Simulation summary

formula; symmetry; system; functional; change in volume [%]
HgZnSTe; P3m1; at 1.5 GPa; DFT-PBEsol; -2.826